We ran rVV10 on C₂H₆Cd (No. 14) (+2.25% shear, axes [010] and [100]) and found that its average electron effective mass is 0.89 m_e.
When Hg₃S₂Se₂Zn (No. 35) is calculated with PBEsol, the E_f is -0.34 eV/atom.
We ran r2SCAN on layered lithium niobite (under uniaxial strain of -1.5% in the [1-100] direction) and found that its directionally averaged hole effective mass (harmonic mean) is 0.679 m_e, its E(ε) − E(0) is 3.070 meV atom⁻¹ and its uniaxial stress σ (positive in tension) is -6.594 GPa.
We ran HSE06 on Co₂Ge₂NiRu (No. 156) and found that its magnetization M is 0.72 μB/atom.